Computed values

1. LaLuAl₂O₆ [P4/mmm, no. 123]: rSCAN hole eff. mass (directional harmonic avg.) 1.397 m_0
2. Pb₂AlTaO₆ [P4/mmm, no. 123], biaxially strained by +1% in the (001) plane: PET-OMAD-S+D3(BJ) (machine-learned potential) atomic volume 12.1 Å³/atom
3. PbZnSSe [R3m, no. 160]: MACE-MPA-0 (machine-learned potential) (remark: doubtful: it relaxed to a cell whose proportions differ from the given one's by over 8%) enthalpy of formation -0.47 eV/atom
4. YSiGeNbO₈ [I4̄m2, no. 119]: optB88-vdW me* 2.44 m_0
5. rhombohedral cesium trichlorogermanate, +1.5% [11̄00] uniaxial strain, lateral dimensions fixed: PBE (remark: doubtful) mean electronic dielectric constant ε∞ 3.589, long-wavelength refractive index n∞ averaged over polarisation directions 1.895
6. 1T-stannic selenide, +2.4% biaxial strain parallel to (0001), zero out-of-plane strain: PBE+D3(BJ) (remark: without LO-TO splitting) highest-frequency Γ mode without LO–TO splitting 230 cm⁻¹
7. PbHgTe₂ [R3̄m, no. 166]: PBE enthalpy of formation -0.18 eV/atom
8. LaAl₃C₃ [P6₃/mmc, no. 194], biaxially strained by +2.4% in the (0001) plane: PBEsol calculated E_gap 0.00 eV
9. Hf₂Ti₃NbN₆ [C2/m, no. 12], biaxially strained by +2% in the (001) plane: r²SCAN unit-cell parameter a 16.38 Å, length of lattice vector b 3.162 Å, cell length c 5.303 Å, density 8.695 g/cm3, average nearest-neighbor distance ⟨dNN⟩ 2.157 Å, min. Hf–1NN distance 2.141 Å
10. AlWMo2 [P2/m]: PBE mean density of states in a window of roughly ±0.2 eV centred on EF 0.692 states/eV per atom, mean Fermi speed 4.098 10⁵ m/s
11. Pb₂HfZrO₆ [P4mm, no. 99], biaxially strained by +0.8% in the (110) plane: r²SCAN strain energy per atom 1.345 meV atom⁻¹, average in-plane stress (tensile positive) 2.103 GPa
12. TiMo₆Al [Pm3̄, no. 200], +3% [111] uniaxial strain, lateral dimensions fixed: EAM (force field) strain energy per atom 14.96 meV atom⁻¹, applied uniaxial stress (σ > 0 for tension) 9.586 GPa
13. Ge₂Sb₂Se₅ [Cm, no. 8]: MACE-MPA-0 (machine-learned potential) atomic volume 27.7 Å³/atom
14. BNbC₂ [P6₃mc, no. 186]: PET-OMat-S (machine-learned potential) atomic volume 10.6 Å³/atom
15. AgNaCl₂ [R3̄m, no. 166]: PBEsol enthalpy of formation -1.12 eV/atom
16. Pb₃ZrTi₂O₉ [Cmm2, no. 35], under 2.5 GPa pressure: PBE wavenumber of the lowest-lying optical phonon at the Brillouin zone centre (negative if imaginary) 43.81 cm⁻¹